* RbNbI6 in C2/c, no. 15: r2SCAN+rVV10 mean net atomic charge of Rb from Bader analysis 0.86 e, mean net atomic charge of Nb from Bader analysis 1.79 e, mean net atomic charge of I from Bader analysis -0.44 e
* Cs2CaMgBi2 in P-4m2, no. 115: r2SCAN+rVV10 mean net atomic charge of Cs from Bader analysis 0.68 e, mean net atomic charge of Ca from Bader analysis 1.35 e, mean net atomic charge of Mg from Bader analysis 1.40 e, mean net atomic charge of Bi from Bader analysis -2.05 e
* Sr2AgHfS5 in Cmc2_1, no. 36: r2SCAN mean net atomic charge of Ag from Bader analysis 0.44 e, mean net atomic charge of Sr from Bader analysis 1.55 e, mean net atomic charge of Hf from Bader analysis 2.27 e, mean net atomic charge of S from Bader analysis -1.16 e
* NaBiTe2 in R-3m, no. 166: r2SCAN+rVV10 mean net atomic charge of Na from Bader analysis 0.85 e, mean net atomic charge of Bi from Bader analysis 0.89 e, mean net atomic charge of Te from Bader analysis -0.87 e
* GeTe in R-3m: r2SCAN+rVV10 mean net atomic charge of Ge from Bader analysis 0.31 e, mean net atomic charge of Te from Bader analysis -0.31 e
* Rh5Zn2GeB2 in P4/mbm, no. 127: r2SCAN mean net atomic charge of Rh from Bader analysis -0.38 e, mean net atomic charge of Zn from Bader analysis 0.68 e, mean net atomic charge of Ge from Bader analysis 0.38 e, mean net atomic charge of B from Bader analysis 0.08 e
* YSbBr6 in C2, no. 5: r2SCAN+rVV10 mean net atomic charge of Y from Bader analysis 2.08 e, mean net atomic charge of Sb from Bader analysis 1.43 e, mean net atomic charge of Br from Bader analysis -0.58 e
* KDy2Cl7 in P21/c: r2SCAN+rVV10 mean net atomic charge of K from Bader analysis 0.89 e, mean net atomic charge of Dy from Bader analysis 2.13 e, mean net atomic charge of Cl from Bader analysis -0.73 e
* Y3Cu in Cmcm: r2SCAN mean net atomic charge of Y from Bader analysis 0.79 e, mean net atomic charge of Cu from Bader analysis -2.36 e
* C6H8ClNO3 in P2_1/c, no. 14: r2SCAN+rVV10 mean net atomic charge of C from Bader analysis 0.47 e, mean net atomic charge of H from Bader analysis 0.37 e, mean net atomic charge of O from Bader analysis -1.24 e, mean net atomic charge of N from Bader analysis -1.35 e, mean net atomic charge of Cl from Bader analysis -0.76 e
* LaYW2C3 in Cm: r2SCAN mean net atomic charge of La from Bader analysis 1.45 e, mean net atomic charge of Y from Bader analysis 1.74 e, mean net atomic charge of W from Bader analysis 1.01 e, mean net atomic charge of C from Bader analysis -1.74 e
* PdSnS4 in C2/m: r2SCAN+rVV10 mean net atomic charge of Pd from Bader analysis 0.60 e, mean net atomic charge of Sn from Bader analysis 1.67 e, mean net atomic charge of S from Bader analysis -0.57 e